Computed values

r2SCAN+rVV10 gives the neutral Sn vacancy (V_Sn) in monoclinic SnPbSSe in #11 (32-atom cell, μ_i = μ_i(pure element)) (remark: doubtful: it includes the strain energy of another functional's geometry) a defect formation energy of 1.42 eV.